DFT results

We ran DFT (r2SCAN) on Al1 Hf1 Zr1 [P63/mmc, #194] and found that its size of the Zr NMR quadrupolar coupling CQ is 12.9 MHz, its max. NQR freq. (Zr) is 3.86 MHz, its electric field gradient Vzz at Al is 0.72 ×10²¹ V/m², its EFG asymmetry parameter η at the Al site is 0.00, its size of the Al NMR quadrupolar coupling CQ is 2.55 MHz and its max. NQR freq. (Al) is 0.764 MHz.